Relaxed structures from a DFT study of Ru at the coincidence interface of Mo(110) with β-Si3N4(0001)

They can include metastable forms and reference structures, such as a clean host or a free molecule. Learned potentials proposed many of the starting structures, and made any amorphous part.

A slab (Mo90N64RuSi48), relaxed in r2SCAN with the first 43 atoms held:
203
Lattice="0 7.7175 0 -13.6428 0 0 0 0 36.51" pbc="T T F"
N -2.222 1.028 15.489
N -11.529 1.501 15.456
N -6.637 1.457 15.515
Si -1.19 2.458 15.539
N -9.056 4.964 15.523
N -4.761 5.199 15.489
N -13.46 5.405 15.544
Si -8.401 1.648 15.637
Si -4.013 3.615 15.604
N -2.261 3.849 15.639
Si -1.586 5.47 15.646
Si -10.848 7.625 15.613
Si -7.99 6.339 15.655
N -9.079 0.025 15.752
Si -12.052 2.371 16.849
Si -2.784 0.249 16.934
Si -5.623 1.343 16.92
N -0.108 2.521 16.851
Si -5.175 6.053 16.932
N -4.514 7.683 16.855
N -8.998 2.539 17.006
N -4.45 2.666 16.996
N -11.335 4.028 17.02
Si -9.538 4.213 17.011
Si -12.49 5.491 16.966
N -6.906 6.341 17.044
N -11.491 6.929 17.059
N -2.11 6.243 17.164
Mo -10.009 7.399 18.808
Mo -0.08 2.378 18.908
Mo -10.734 2.497 18.911
Mo -8.019 2.453 18.875
Mo -2.741 2.455 18.899
Mo -0.84 5.131 18.929
Mo -3.559 5.167 18.913
Mo -12.633 7.645 18.93
Mo -7.268 7.608 18.887
Mo -5.392 2.706 18.978
Mo -6.336 5.132 18.998
Mo -1.684 7.586 19.049
Mo -4.545 7.692 19.109
Mo -11.815 4.852 19.179
Mo -9.018 5.067 19.243
Ru -0.24 1.253 6.589
N -2.317 4.289 6.601
N -9.203 0.112 6.735
N -1.843 0.004 6.818
N -11.835 1.423 6.932
N -6.686 1.485 6.911
Si -0.764 3.495 6.854
N -9.17 5.002 6.928
N -4.917 5.323 6.861
Si -11.027 7.625 6.86
Si -3.944 4.068 7.097
N -0.04 5.129 7.083
Si -1.602 5.949 7.082
Si -8.271 1.503 7.159
Si -8.36 6.367 7.169
N -4.59 0.061 8.224
Si -5.614 1.494 8.206
Si -5.357 6.162 8.229
Si -2.838 0.06 8.307
Si -12.047 2.337 8.348
N -0.219 2.52 8.327
N -4.417 2.854 8.254
N -11.397 3.933 8.287
Si -9.634 4.132 8.28
Si -12.475 5.304 8.346
N -11.452 6.738 8.345
N -8.976 2.48 8.372
N -7.124 6.419 8.365
N -2.293 6.174 8.628
N -2.274 0.979 9.714
N -4.894 5.262 9.746
N -9.12 0.041 9.766
N -11.617 1.454 9.787
N -6.591 1.537 9.75
Si -8.365 1.661 9.822
Si -1.269 2.394 9.765
Si -4.063 3.694 9.776
N -2.287 3.805 9.801
N -9.121 4.911 9.803
N -13.44 5.325 9.839
Si -8.078 6.329 9.842
Si -10.893 7.569 9.79
Si -1.571 5.396 9.922
N -4.573 0.005 11.185
Si -2.812 0.171 11.194
Si -5.613 1.437 11.188
Si -12.121 2.293 11.214
N -0.248 2.41 11.196
N -4.542 2.836 11.215
N -11.398 3.899 11.24
Si -9.635 4.085 11.239
Si -5.309 6.116 11.197
N -8.87 2.492 11.26
Si -12.437 5.321 11.258
N -7.073 6.322 11.26
N -2.064 6.296 11.32
N -11.378 6.735 11.25
N -2.286 1.023 12.631
N -11.607 1.45 12.644
N -6.602 1.468 12.647
Si -1.235 2.44 12.646
N -4.819 5.253 12.642
N -9.092 0.037 12.725
Si -8.364 1.644 12.704
Si -4.036 3.669 12.672
N -2.274 3.859 12.698
N -9.107 4.92 12.681
N -13.427 5.349 12.706
Si -8.049 6.332 12.719
Si -10.85 7.576 12.695
Si -1.558 5.467 12.75
N -4.565 0 14.105
Si -2.806 0.191 14.078
Si -5.611 1.426 14.083
Si -12.102 2.326 14.056
N -0.224 2.449 14.065
N -8.861 2.486 14.148
N -4.525 2.81 14.113
N -11.381 3.933 14.148
Si -9.605 4.09 14.128
Si -12.423 5.355 14.129
Si -5.285 6.101 14.089
N -7.043 6.317 14.152
N -2.079 6.307 14.18
N -11.358 6.759 14.159
Mo -11.742 1.157 21.086
Mo -9.005 1.202 21.11
Mo -1.759 3.776 21.105
Mo -13.569 6.318 21.148
Mo -6.294 1.241 21.184
Mo -3.562 1.245 21.162
Mo -0.847 1.193 21.208
Mo -12.669 3.71 21.193
Mo -7.19 3.77 21.232
Mo -4.475 3.813 21.184
Mo -10.841 6.347 21.191
Mo -2.662 6.338 21.179
Mo -8.094 6.414 21.231
Mo -5.404 6.361 21.187
Mo -9.903 3.725 21.252
Mo -13.573 2.465 23.394
Mo -10.84 2.469 23.404
Mo -8.107 2.48 23.422
Mo -5.373 2.493 23.407
Mo -2.656 2.498 23.402
Mo -11.759 5.055 23.41
Mo -9.029 5.064 23.431
Mo -6.299 5.059 23.419
Mo -3.565 5.067 23.401
Mo -0.836 5.051 23.394
Mo -12.655 7.619 23.407
Mo -9.944 7.636 23.399
Mo -7.205 7.643 23.4
Mo -4.473 7.64 23.413
Mo -1.748 7.632 23.392
Mo -11.754 1.196 25.629
Mo -9.023 1.2 25.642
Mo -6.294 1.206 25.641
Mo -3.562 1.203 25.63
Mo -0.836 1.201 25.624
Mo -12.661 3.77 25.632
Mo -9.935 3.77 25.634
Mo -7.202 3.775 25.643
Mo -4.473 3.778 25.641
Mo -1.745 3.772 25.627
Mo -13.574 6.344 25.63
Mo -10.843 6.346 25.643
Mo -2.653 6.346 25.633
Mo -8.116 6.35 25.645
Mo -5.383 6.354 25.639
Mo -13.572 2.485 27.871
Mo -10.844 2.489 27.879
Mo -8.117 2.488 27.88
Mo -5.382 2.486 27.879
Mo -2.654 2.486 27.873
Mo -11.755 5.058 27.874
Mo -9.023 5.063 27.883
Mo -6.294 5.059 27.88
Mo -3.565 5.059 27.875
Mo -0.837 5.059 27.875
Mo -12.664 7.633 27.875
Mo -9.937 7.632 27.878
Mo -7.204 7.634 27.881
Mo -4.476 7.63 27.877
Mo -1.748 7.631 27.874
Mo -11.757 1.202 30.003
Mo -9.026 1.203 30.006
Mo -6.294 1.2 30.003
Mo -3.562 1.202 30.005
Mo -0.838 1.203 30.003
Mo -12.661 3.775 30.005
Mo -9.938 3.773 30.005
Mo -7.203 3.775 30.004
Mo -4.471 3.774 30.003
Mo -1.743 3.775 29.999
Mo -13.573 6.345 30.002
Mo -10.844 6.349 30.007
Mo -8.117 6.345 30.005
Mo -5.384 6.347 30.004
Mo -2.655 6.348 30.001

A slab (Mo90N64RuSi48, net moment 2 μB), relaxed in r2SCAN with the first 43 atoms held:
203
Lattice="0 7.7175 0 -13.6428 0 0 0 0 36.51" pbc="T T F"
N -2.222 1.028 15.489
N -11.529 1.501 15.456
N -6.637 1.457 15.515
Si -1.19 2.458 15.539
N -9.056 4.964 15.523
N -4.761 5.199 15.489
N -13.46 5.405 15.544
Si -8.401 1.648 15.637
Si -4.013 3.615 15.604
N -2.261 3.849 15.639
Si -1.586 5.47 15.646
Si -10.848 7.625 15.613
Si -7.99 6.339 15.655
N -9.079 0.025 15.752
Si -12.052 2.371 16.849
Si -2.784 0.249 16.934
Si -5.623 1.343 16.92
N -0.108 2.521 16.851
Si -5.175 6.053 16.932
N -4.514 7.683 16.855
N -8.998 2.539 17.006
N -4.45 2.666 16.996
N -11.335 4.028 17.02
Si -9.538 4.213 17.011
Si -12.49 5.491 16.966
N -6.906 6.341 17.044
N -11.491 6.929 17.059
N -2.11 6.243 17.164
Mo -10.009 7.399 18.808
Mo -0.08 2.378 18.908
Mo -10.734 2.497 18.911
Mo -8.019 2.453 18.875
Mo -2.741 2.455 18.899
Mo -0.84 5.131 18.929
Mo -3.559 5.167 18.913
Mo -12.633 7.645 18.93
Mo -7.268 7.608 18.887
Mo -5.392 2.706 18.978
Mo -6.336 5.132 18.998
Mo -1.684 7.586 19.049
Mo -4.545 7.692 19.109
Mo -11.815 4.852 19.179
Mo -9.018 5.067 19.243
Ru -0.242 1.252 6.592
N -2.317 4.29 6.601
N -9.202 0.112 6.735
N -1.845 0.005 6.817
N -11.836 1.422 6.932
N -6.686 1.485 6.911
Si -0.763 3.494 6.853
N -9.171 5.003 6.928
N -4.916 5.323 6.861
Si -11.026 7.627 6.861
Si -3.943 4.069 7.098
N -0.039 5.13 7.083
Si -1.602 5.95 7.082
Si -8.27 1.504 7.159
Si -8.359 6.367 7.169
N -4.59 0.061 8.225
Si -5.614 1.494 8.207
Si -5.357 6.162 8.23
Si -2.838 0.06 8.307
Si -12.048 2.337 8.348
N -0.22 2.52 8.327
N -4.416 2.855 8.254
N -11.397 3.933 8.286
Si -9.635 4.132 8.28
Si -12.475 5.305 8.346
N -11.452 6.738 8.345
N -8.976 2.48 8.372
N -7.124 6.419 8.365
N -2.292 6.174 8.628
N -2.274 0.98 9.715
N -4.893 5.262 9.747
N -9.12 0.041 9.766
N -11.617 1.454 9.786
N -6.591 1.537 9.75
Si -8.365 1.661 9.822
Si -1.269 2.394 9.765
Si -4.063 3.694 9.777
N -2.286 3.805 9.802
N -9.122 4.911 9.803
N -13.439 5.325 9.839
Si -8.078 6.329 9.842
Si -10.893 7.57 9.79
Si -1.571 5.396 9.922
N -4.573 0.005 11.186
Si -2.812 0.172 11.194
Si -5.613 1.437 11.188
Si -12.12 2.293 11.214
N -0.248 2.41 11.196
N -4.542 2.836 11.215
N -11.398 3.899 11.239
Si -9.635 4.085 11.239
Si -5.309 6.116 11.197
N -8.87 2.492 11.26
Si -12.437 5.321 11.259
N -7.073 6.322 11.26
N -2.064 6.297 11.321
N -11.378 6.735 11.25
N -2.286 1.023 12.632
N -11.607 1.45 12.644
N -6.602 1.468 12.647
Si -1.234 2.441 12.646
N -4.819 5.253 12.642
N -9.092 0.037 12.724
Si -8.364 1.644 12.704
Si -4.036 3.669 12.672
N -2.274 3.859 12.698
N -9.107 4.92 12.681
N -13.427 5.349 12.706
Si -8.049 6.332 12.719
Si -10.85 7.576 12.695
Si -1.558 5.467 12.75
N -4.565 0 14.105
Si -2.806 0.191 14.078
Si -5.611 1.426 14.084
Si -12.102 2.326 14.056
N -0.224 2.449 14.065
N -8.861 2.486 14.148
N -4.525 2.81 14.113
N -11.381 3.933 14.148
Si -9.605 4.09 14.128
Si -12.423 5.355 14.129
Si -5.285 6.101 14.089
N -7.043 6.317 14.152
N -2.079 6.307 14.18
N -11.358 6.759 14.158
Mo -11.742 1.158 21.086
Mo -9.005 1.202 21.11
Mo -1.759 3.776 21.105
Mo -13.569 6.318 21.148
Mo -6.294 1.241 21.184
Mo -3.563 1.245 21.162
Mo -0.848 1.193 21.208
Mo -12.669 3.71 21.193
Mo -7.19 3.77 21.232
Mo -4.475 3.814 21.184
Mo -10.841 6.347 21.191
Mo -2.662 6.339 21.179
Mo -8.094 6.414 21.231
Mo -5.404 6.361 21.187
Mo -9.903 3.726 21.252
Mo -13.573 2.465 23.394
Mo -10.84 2.469 23.404
Mo -8.107 2.48 23.422
Mo -5.373 2.493 23.407
Mo -2.656 2.499 23.402
Mo -11.759 5.055 23.41
Mo -9.029 5.064 23.431
Mo -6.299 5.059 23.419
Mo -3.565 5.067 23.401
Mo -0.836 5.051 23.394
Mo -12.655 7.619 23.407
Mo -9.944 7.637 23.399
Mo -7.205 7.643 23.4
Mo -4.473 7.64 23.413
Mo -1.748 7.632 23.392
Mo -11.754 1.196 25.629
Mo -9.023 1.201 25.642
Mo -6.294 1.206 25.641
Mo -3.562 1.204 25.63
Mo -0.836 1.201 25.624
Mo -12.661 3.77 25.632
Mo -9.935 3.771 25.634
Mo -7.202 3.775 25.643
Mo -4.473 3.778 25.641
Mo -1.745 3.773 25.627
Mo -13.574 6.344 25.63
Mo -10.843 6.347 25.643
Mo -2.654 6.346 25.633
Mo -8.116 6.351 25.645
Mo -5.383 6.355 25.639
Mo -13.572 2.486 27.871
Mo -10.845 2.49 27.879
Mo -8.117 2.488 27.88
Mo -5.382 2.487 27.879
Mo -2.654 2.486 27.873
Mo -11.755 5.059 27.874
Mo -9.024 5.063 27.883
Mo -6.294 5.06 27.88
Mo -3.565 5.059 27.875
Mo -0.837 5.059 27.875
Mo -12.664 7.633 27.875
Mo -9.937 7.633 27.878
Mo -7.205 7.635 27.881
Mo -4.476 7.631 27.877
Mo -1.748 7.632 27.874
Mo -11.757 1.202 30.003
Mo -9.026 1.204 30.006
Mo -6.294 1.2 30.003
Mo -3.562 1.203 30.005
Mo -0.838 1.203 30.003
Mo -12.661 3.775 30.005
Mo -9.938 3.773 30.005
Mo -7.203 3.775 30.004
Mo -4.471 3.775 30.003
Mo -1.743 3.775 29.999
Mo -13.573 6.346 30.002
Mo -10.845 6.349 30.007
Mo -8.118 6.345 30.005
Mo -5.384 6.347 30.004
Mo -2.656 6.349 30.001
